Relaxed structures from a DFT study of interstitial Hf at the Frank partial of interstitial type in Si (Fd-3m)

They can include metastable forms and reference structures, such as a clean host or a free molecule. Learned potentials proposed many of the starting structures, and made any amorphous part.

The defect in the dipole's cell (HfSi624), relaxed in r2SCAN:
625
Lattice="20.0514 -20.3168 -0.0005 20.2121 20.3168 -0.0013 0 0 15.3992" pbc="T T T"
Si 25.357 -12.409 0.017
Si 18.643 -9.766 0.016
Si 14.138 -9.125 0.002
Si 20.888 -9.032 0.035
Si 14.143 -6.742 0.04
Si 28.027 3.109 0.044
Si 25.574 6.821 0.02
Si 18.806 9.019 0.035
Si 21.054 9.771 0.012
Si 14.337 12.395 0.02
Si 25.369 -10.07 0.052
Si 27.655 -9.55 0.095
Si 27.648 -7.174 0.105
Si 20.899 -6.689 0.072
Si 29.925 -6.641 0.1
Si 23.171 -6.026 0.089
Si 16.376 -5.886 0.063
Si 29.948 -4.274 0.115
Si 23.192 -3.666 0.127
Si 16.384 -3.51 0.112
Si 25.463 -3.002 0.142
Si 11.8 -2.8 0.117
Si 18.66 -2.737 0.12
Si 21.048 2.745 0.115
Si 23.33 3.526 0.105
Si 16.461 3.603 0.132
Si 23.348 5.912 0.057
Si 16.505 5.978 0.094
Si 9.783 6.552 0.127
Si 18.785 6.668 0.071
Si 12.049 7.128 0.113
Si 12.046 9.506 0.095
Si 14.327 10.05 0.055
Si 25.301 -0.62 0.215
Si 18.706 -0.366 0.182
Si 20.978 0.372 0.178
Si 14.173 2.893 0.161
Si 9.761 4.158 0.173
Si 14.176 0.474 0.274
Si 11.914 -0.29 0.423
Si 27.52 -0.025 0.421
Si 8.29 -1.331 1.472
Si 6.003 -1.131 1.599
Si 31.462 1.437 1.607
Si 33.706 -1.124 1.686
Si 5.945 1.129 1.657
Si 33.724 1.143 1.674
Si 3.834 1.954 1.745
Si 22.073 18.352 1.738
Si 19.733 -19.146 1.762
Si 17.56 -15.99 1.846
Si 6.382 -4.754 1.841
Si 8.501 -3.624 1.84
Si 35.824 -1.945 1.753
Si 37.799 1.985 1.751
Si 31.211 3.786 1.848
Si 33.349 4.842 1.848
Si 22.124 16.011 1.837
Si 19.924 19.159 1.761
Si 24.117 -16.065 1.872
Si 19.756 -15.206 1.861
Si 26.444 -13.261 1.942
Si 13.104 -13.149 1.871
Si 19.753 -12.876 1.9
Si 15.287 -12.206 1.891
Si 21.988 -12.157 1.92
Si 15.282 -9.849 1.926
Si 10.82 -9.531 1.891
Si 17.509 -9.011 1.946
Si 10.859 -7.162 1.887
Si 33.324 -4.738 1.903
Si 35.617 -4.249 1.875
Si 6.362 4.733 1.899
Si 26.746 6.117 1.944
Si 28.872 7.289 1.882
Si 22.205 9.033 1.939
Si 28.891 9.651 1.886
Si 24.429 9.901 1.918
Si 17.706 12.154 1.919
Si 24.432 12.257 1.884
Si 19.94 12.884 1.896
Si 13.252 13.25 1.945
Si 26.614 13.24 1.864
Si 19.931 15.216 1.857
Si 28.744 -10.458 2.025
Si 22.004 -9.825 1.958
Si 24.28 -9.212 1.981
Si 31.007 -7.53 2.033
Si 24.292 -6.855 2.012
Si 17.518 -6.651 1.985
Si 26.575 -6.253 2.036
Si 12.983 -6.009 1.97
Si 19.778 -5.889 2.002
Si 12.969 -3.579 2.033
Si 19.805 -3.524 2.041
Si 15.23 -2.729 2.046
Hf 28.848 1.443 2.015
Si 24.51 2.734 2.018
Si 19.897 3.527 2.037
Si 26.731 3.71 1.973
Si 19.93 5.892 1.998
Si 13.117 6.199 2.042
Si 22.193 6.669 1.976
Si 15.396 6.823 2.016
Si 8.698 7.483 2.037
Si 15.416 9.187 1.982
Si 17.69 9.818 1.957
Si 10.962 10.416 2.025
Si 26.598 -3.858 2.068
Si 28.928 -3.4 2.093
Si 22.089 -2.808 2.057
Si 22.107 -0.424 2.114
Si 17.572 0.423 2.116
Si 17.606 2.799 2.059
Si 10.796 3.154 2.133
Si 13.077 3.795 2.077
Si 15.306 -0.336 2.172
Si 24.371 0.319 2.16
Si 10.874 0.719 2.424
Si 28.923 -1.11 2.575
Si 8.82 -0.064 3.335
Si 5.023 -1.919 3.546
Si 30.866 0.062 3.478
Si 32.546 -1.594 3.624
Si 7.145 1.597 3.577
Si 34.664 1.967 3.617
Si 20.746 -18.344 3.692
Si 2.866 -1.156 3.653
Si 36.822 -1.141 3.681
Si 2.832 1.156 3.67
Si 36.81 1.175 3.674
Si 18.911 18.356 3.691
Si 20.829 -16.003 3.782
Si 23.047 -15.269 3.801
Si 16.477 -15.215 3.779
Si 23.079 -12.958 3.842
Si 16.439 -12.893 3.816
Si 18.65 -12.099 3.831
Si 11.986 -10.155 3.82
Si 7.574 -7.675 3.798
Si 9.71 -6.517 3.804
Si 5.176 -4.207 3.757
Si 9.726 -4.131 3.789
Si 32.241 -3.891 3.828
Si 7.447 3.879 3.821
Si 34.519 4.26 3.771
Si 30.018 4.402 3.787
Si 30.061 6.738 3.811
Si 32.181 7.822 3.804
Si 25.59 9.2 3.847
Si 27.744 10.282 3.817
Si 21.053 12.113 3.824
Si 23.263 12.927 3.806
Si 16.614 12.958 3.842
Si 23.221 15.248 3.767
Si 16.638 15.273 3.804
Si 18.853 16.012 3.779
Si 25.359 -12.407 3.869
Si 25.372 -10.067 3.905
Si 18.648 -9.761 3.869
Si 27.658 -9.544 3.948
Si 14.14 -9.121 3.856
Si 20.894 -9.024 3.887
Si 14.145 -6.74 3.893
Si 20.911 -6.679 3.924
Si 23.186 -6.009 3.941
Si 16.377 -5.884 3.915
Si 28.007 3.109 3.905
Si 23.344 3.52 3.936
Si 23.353 5.908 3.898
Si 16.506 5.979 3.943
Si 18.786 6.668 3.92
Si 25.582 6.807 3.878
Si 18.806 9.02 3.884
Si 12.046 9.507 3.949
Si 21.054 9.771 3.862
Si 14.327 10.051 3.906
Si 14.337 12.395 3.873
Si 27.655 -7.167 3.963
Si 29.933 -6.627 3.989
Si 29.942 -4.254 4.045
Si 23.219 -3.643 3.974
Si 16.386 -3.508 3.964
Si 25.498 -2.955 4.002
Si 11.799 -2.801 3.969
Si 18.662 -2.736 3.972
Si 18.708 -0.365 4.035
Si 20.982 0.371 4.03
Si 21.057 2.744 3.96
Si 14.173 2.893 4.011
Si 16.461 3.603 3.982
Si 9.76 4.158 4.024
Si 9.783 6.552 3.978
Si 12.049 7.129 3.964
Si 25.506 -0.564 4.087
Si 14.176 0.474 4.124
Si 27.787 -0.004 4.237
Si 11.913 -0.29 4.274
Si 8.287 -1.331 5.323
Si 5.999 -1.13 5.449
Si 31.389 1.398 5.396
Si 5.942 1.129 5.507
Si 33.671 1.165 5.508
Si 19.739 -19.146 5.618
Si 35.831 -1.942 5.612
Si 33.724 -1.099 5.56
Si 3.83 1.954 5.597
Si 37.807 1.985 5.611
Si 22.072 18.353 5.588
Si 19.923 19.16 5.612
Si 24.117 -16.065 5.723
Si 17.563 -15.989 5.699
Si 19.758 -15.203 5.712
Si 13.097 -13.174 5.727
Si 15.279 -12.212 5.746
Si 10.814 -9.543 5.744
Si 10.857 -7.17 5.739
Si 6.38 -4.752 5.692
Si 35.619 -4.245 5.727
Si 8.499 -3.623 5.691
Si 31.183 3.709 5.679
Si 6.362 4.733 5.749
Si 33.31 4.815 5.699
Si 28.847 7.262 5.742
Si 28.887 9.632 5.745
Si 24.431 12.258 5.735
Si 19.939 12.884 5.746
Si 26.611 13.242 5.716
Si 19.931 15.216 5.708
Si 22.123 16.013 5.686
Si 26.445 -13.261 5.793
Si 19.759 -12.872 5.752
Si 21.993 -12.15 5.771
Si 15.281 -9.855 5.778
Si 22.011 -9.817 5.809
Si 24.287 -9.197 5.832
Si 17.508 -9.011 5.798
Si 17.521 -6.65 5.836
Si 12.98 -6.014 5.821
Si 33.326 -4.736 5.759
Si 19.931 5.892 5.846
Si 26.741 6.061 5.803
Si 22.197 6.664 5.821
Si 22.205 9.03 5.788
Si 15.416 9.187 5.833
Si 17.691 9.817 5.807
Si 24.428 9.9 5.769
Si 17.706 12.154 5.77
Si 13.253 13.252 5.8
Si 28.745 -10.457 5.877
Si 31.011 -7.535 5.9
Si 24.306 -6.836 5.863
Si 26.588 -6.224 5.889
Si 19.783 -5.884 5.852
Si 26.621 -3.819 5.92
Si 12.967 -3.582 5.884
Si 19.814 -3.52 5.891
Si 22.103 -2.8 5.902
Si 15.229 -2.73 5.896
Si 24.503 2.728 5.859
Si 17.609 2.798 5.907
Si 19.902 3.527 5.882
Si 26.76 3.618 5.856
Si 13.077 3.795 5.927
Si 13.117 6.198 5.892
Si 15.397 6.823 5.865
Si 8.698 7.483 5.888
Si 10.965 10.412 5.883
Si 28.903 -3.195 5.986
Si 22.141 -0.42 5.95
Si 15.305 -0.337 6.022
Si 24.418 0.326 5.984
Si 17.571 0.423 5.965
Si 10.796 3.154 5.982
Si 28.826 -0.774 6.28
Si 10.873 0.72 6.273
Si 8.819 -0.062 7.183
Si 30.838 0.094 7.237
Si 5.018 -1.916 7.397
Si 7.144 1.598 7.426
Si 20.744 -18.343 7.55
Si 32.513 -1.574 7.472
Si 2.861 -1.155 7.506
Si 36.827 -1.139 7.538
Si 2.83 1.156 7.524
Si 36.796 1.175 7.525
Si 34.645 1.954 7.452
Si 18.913 18.356 7.544
Si 20.831 -16.002 7.632
Si 16.468 -15.218 7.626
Si 7.572 -7.676 7.648
Si 5.173 -4.203 7.607
Si 9.725 -4.133 7.638
Si 29.971 4.194 7.638
Si 34.51 4.249 7.615
Si 23.219 15.251 7.617
Si 18.853 16.013 7.629
Si 23.049 -15.267 7.651
Si 23.082 -12.955 7.692
Si 16.44 -12.896 7.665
Si 25.361 -12.402 7.718
Si 18.652 -12.095 7.68
Si 11.96 -10.209 7.668
Si 18.654 -9.755 7.718
Si 14.121 -9.15 7.705
Si 20.902 -9.012 7.736
Si 14.136 -6.759 7.741
Si 9.707 -6.519 7.653
Si 32.24 -3.871 7.677
Si 7.447 3.879 7.67
Si 23.349 5.906 7.749
Si 29.994 6.586 7.651
Si 25.58 6.798 7.725
Si 32.13 7.744 7.65
Si 18.806 9.019 7.733
Si 25.589 9.193 7.695
Si 21.054 9.769 7.71
Si 27.742 10.28 7.668
Si 21.052 12.112 7.674
Si 14.339 12.395 7.724
Si 23.26 12.93 7.654
Si 16.615 12.958 7.693
Si 16.639 15.273 7.654
Si 25.376 -10.061 7.754
Si 27.661 -9.536 7.797
Si 27.656 -7.157 7.811
Si 20.925 -6.662 7.773
Si 29.924 -6.587 7.83
Si 23.204 -5.979 7.79
Si 16.371 -5.893 7.764
Si 23.245 -3.603 7.826
Si 16.383 -3.515 7.812
Si 11.798 -2.802 7.818
Si 18.662 -2.739 7.819
Si 21.059 2.746 7.808
Si 27.918 2.818 7.796
Si 23.345 3.521 7.787
Si 16.463 3.603 7.83
Si 16.506 5.979 7.792
Si 9.783 6.551 7.827
Si 18.786 6.667 7.768
Si 12.05 7.125 7.815
Si 12.048 9.502 7.801
Si 14.328 10.051 7.757
Si 29.934 -4.194 7.875
Si 25.532 -2.899 7.852
Si 18.717 -0.367 7.877
Si 20.997 0.372 7.868
Si 14.174 2.891 7.86
Si 9.761 4.158 7.873
Si 25.529 -0.476 7.955
Si 14.172 0.474 7.972
Si 11.911 -0.291 8.122
Si 27.793 0.285 8.118
Si 8.29 -1.329 9.171
Si 31.366 1.363 9.235
Si 6.002 -1.13 9.298
Si 33.712 -1.104 9.403
Si 5.944 1.13 9.358
Si 33.654 1.159 9.35
Si 3.833 1.955 9.447
Si 22.066 18.354 9.442
Si 19.725 -19.146 9.471
Si 17.561 -15.991 9.545
Si 6.378 -4.749 9.54
Si 8.498 -3.621 9.539
Si 35.821 -1.941 9.463
Si 37.789 1.982 9.465
Si 31.19 3.671 9.542
Si 33.308 4.802 9.548
Si 22.122 16.014 9.537
Si 19.915 19.16 9.47
Si 24.118 -16.065 9.572
Si 19.756 -15.203 9.56
Si 26.446 -13.26 9.642
Si 13.086 -13.188 9.571
Si 19.76 -12.872 9.599
Si 15.27 -12.219 9.59
Si 21.994 -12.149 9.619
Si 15.277 -9.863 9.625
Si 10.812 -9.553 9.59
Si 17.505 -9.014 9.645
Si 10.856 -7.176 9.585
Si 33.325 -4.731 9.604
Si 35.618 -4.245 9.576
Si 6.363 4.733 9.598
Si 28.845 7.235 9.584
Si 22.203 9.029 9.637
Si 28.89 9.615 9.587
Si 24.424 9.903 9.612
Si 17.706 12.154 9.621
Si 24.429 12.26 9.581
Si 19.939 12.884 9.596
Si 26.608 13.246 9.563
Si 13.251 13.257 9.647
Si 19.93 15.216 9.558
Si 28.745 -10.456 9.724
Si 22.014 -9.814 9.657
Si 24.289 -9.192 9.679
Si 31.006 -7.522 9.733
Si 24.309 -6.829 9.712
Si 17.52 -6.653 9.684
Si 26.59 -6.216 9.736
Si 12.978 -6.019 9.668
Si 19.782 -5.884 9.7
Si 12.966 -3.585 9.731
Si 19.812 -3.521 9.739
Si 15.227 -2.732 9.743
Si 24.484 2.741 9.731
Si 19.902 3.526 9.732
Si 26.743 3.606 9.711
Si 19.929 5.891 9.695
Si 26.731 6.054 9.655
Si 13.119 6.194 9.741
Si 22.193 6.663 9.672
Si 15.398 6.823 9.715
Si 8.699 7.484 9.737
Si 15.417 9.187 9.683
Si 17.691 9.817 9.657
Si 10.963 10.42 9.725
Si 26.623 -3.808 9.768
Si 28.901 -3.166 9.829
Si 22.1 -2.795 9.753
Si 22.123 -0.417 9.805
Si 24.39 0.343 9.847
Si 17.568 0.422 9.806
Si 17.609 2.797 9.756
Si 10.796 3.153 9.832
Si 13.078 3.792 9.776
Si 15.303 -0.339 9.866
Si 28.808 -0.719 10.144
Si 10.874 0.719 10.123
Si 8.821 -0.064 11.033
Si 30.828 0.097 11.11
Si 5.023 -1.916 11.245
Si 32.502 -1.573 11.322
Si 7.147 1.597 11.276
Si 34.608 1.945 11.309
Si 20.743 -18.343 11.396
Si 2.866 -1.155 11.354
Si 36.803 -1.14 11.397
Si 2.83 1.156 11.372
Si 36.768 1.174 11.38
Si 18.895 18.357 11.401
Si 20.83 -16.002 11.48
Si 23.048 -15.268 11.499
Si 16.47 -15.221 11.473
Si 23.081 -12.956 11.54
Si 16.438 -12.898 11.509
Si 18.65 -12.097 11.526
Si 11.959 -10.209 11.516
Si 7.571 -7.675 11.489
Si 9.707 -6.518 11.498
Si 5.174 -4.203 11.456
Si 9.725 -4.132 11.485
Si 32.24 -3.871 11.527
Si 7.447 3.879 11.52
Si 29.971 4.193 11.487
Si 34.513 4.244 11.462
Si 29.996 6.587 11.501
Si 32.13 7.745 11.496
Si 25.584 9.203 11.538
Si 27.741 10.281 11.505
Si 21.052 12.112 11.523
Si 23.261 12.93 11.503
Si 16.614 12.959 11.543
Si 16.638 15.275 11.504
Si 23.22 15.25 11.466
Si 18.852 16.013 11.48
Si 25.361 -12.404 11.566
Si 25.374 -10.064 11.601
Si 18.652 -9.757 11.565
Si 27.66 -9.541 11.644
Si 14.12 -9.151 11.552
Si 20.9 -9.015 11.584
Si 14.134 -6.76 11.589
Si 20.92 -6.665 11.621
Si 23.199 -5.984 11.639
Si 16.369 -5.895 11.611
Si 23.343 5.911 11.605
Si 16.506 5.977 11.642
Si 18.786 6.666 11.619
Si 25.569 6.812 11.568
Si 18.806 9.018 11.584
Si 12.048 9.5 11.641
Si 21.054 9.769 11.56
Si 14.327 10.053 11.606
Si 14.337 12.399 11.573
Si 27.653 -7.162 11.655
Si 29.92 -6.592 11.665
Si 29.934 -4.201 11.705
Si 23.236 -3.608 11.676
Si 16.38 -3.516 11.66
Si 25.523 -2.907 11.699
Si 11.799 -2.802 11.666
Si 18.656 -2.741 11.666
Si 18.697 -0.368 11.723
Si 20.965 0.373 11.712
Si 21.05 2.747 11.665
Si 27.905 2.831 11.657
Si 14.174 2.891 11.71
Si 23.335 3.525 11.655
Si 16.462 3.602 11.679
Si 9.761 4.158 11.723
Si 9.784 6.551 11.676
Si 12.051 7.124 11.661
Si 25.5 -0.484 11.802
Si 14.176 0.473 11.821
Si 11.914 -0.291 11.971
Si 27.748 0.29 11.993
Si 8.29 -1.33 13.02
Si 6.003 -1.13 13.148
Si 31.304 1.372 13.141
Si 5.946 1.129 13.206
Si 33.6 1.16 13.21
Si 19.726 -19.146 13.316
Si 35.784 -1.933 13.324
Si 33.662 -1.102 13.275
Si 3.835 1.954 13.295
Si 37.79 1.983 13.306
Si 22.073 18.352 13.288
Si 19.925 19.16 13.312
Si 24.117 -16.065 13.421
Si 17.561 -15.991 13.392
Si 19.756 -15.205 13.408
Si 13.097 -13.174 13.413
Si 19.756 -12.875 13.447
Si 15.279 -12.214 13.435
Si 10.813 -9.542 13.437
Si 10.856 -7.169 13.432
Si 6.38 -4.751 13.389
Si 35.616 -4.242 13.425
Si 8.5 -3.622 13.388
Si 31.199 3.702 13.394
Si 6.362 4.732 13.448
Si 33.319 4.815 13.389
Si 28.845 7.262 13.425
Si 28.886 9.633 13.428
Si 24.43 12.261 13.43
Si 19.94 12.884 13.446
Si 26.611 13.243 13.41
Si 19.931 15.216 13.407
Si 22.123 16.012 13.387
Si 26.444 -13.262 13.491
Si 21.99 -12.154 13.467
Si 15.28 -9.857 13.472
Si 22.007 -9.821 13.506
Si 24.284 -9.204 13.527
Si 17.506 -9.014 13.492
Si 17.517 -6.653 13.532
Si 12.98 -6.015 13.517
Si 19.777 -5.889 13.548
Si 33.325 -4.728 13.455
Si 26.739 3.661 13.547
Si 19.929 5.892 13.548
Si 26.723 6.087 13.494
Si 22.192 6.668 13.528
Si 22.203 9.032 13.489
Si 15.417 9.186 13.531
Si 17.691 9.817 13.506
Si 24.425 9.906 13.462
Si 17.707 12.153 13.469
Si 13.25 13.257 13.497
Si 28.744 -10.459 13.572
Si 31.008 -7.54 13.565
Si 24.297 -6.844 13.56
Si 26.58 -6.238 13.582
Si 26.608 -3.837 13.609
Si 12.967 -3.582 13.581
Si 19.804 -3.525 13.587
Si 22.088 -2.804 13.602
Si 15.228 -2.731 13.593
Si 22.082 -0.421 13.643
Si 24.487 2.736 13.594
Si 17.604 2.798 13.607
Si 19.895 3.527 13.587
Si 13.078 3.794 13.626
Si 13.118 6.198 13.591
Si 15.397 6.822 13.565
Si 8.698 7.482 13.586
Si 10.964 10.408 13.565
Si 28.898 -3.223 13.656
Si 15.304 -0.338 13.72
Si 24.332 0.328 13.669
Si 17.569 0.422 13.662
Si 10.797 3.153 13.682
Si 28.747 -0.805 14.001
Si 10.875 0.719 13.972
Si 8.822 -0.064 14.883
Si 30.714 0.116 15.028
Si 5.024 -1.919 15.095
Si 7.147 1.597 15.126
Si 34.621 1.959 15.133
Si 20.747 -18.344 15.241
Si 32.432 -1.553 15.196
Si 2.867 -1.156 15.203
Si 36.823 -1.139 15.23
Si 2.833 1.155 15.219
Si 36.779 1.176 15.222
Si 18.91 18.356 15.24
Si 20.829 -16.003 15.33
Si 23.046 -15.27 15.349
Si 16.474 -15.22 15.323
Si 7.575 -7.671 15.34
Si 9.71 -6.516 15.349
Si 5.177 -4.207 15.306
Si 9.727 -4.13 15.336
Si 34.516 4.255 15.308
Si 30.039 4.387 15.32
Si 30.058 6.723 15.34
Si 32.179 7.815 15.34
Si 23.222 15.248 15.316
Si 18.852 16.013 15.328
Si 23.077 -12.959 15.39
Si 16.436 -12.898 15.359
Si 18.647 -12.103 15.376
Si 11.982 -10.16 15.364
Si 32.239 -3.87 15.379
Si 7.447 3.879 15.37
Si 25.587 9.211 15.389
Si 27.744 10.286 15.356
Si 21.053 12.113 15.374
Si 23.263 12.927 15.355
Si 16.615 12.958 15.391
Si 16.637 15.273 15.351
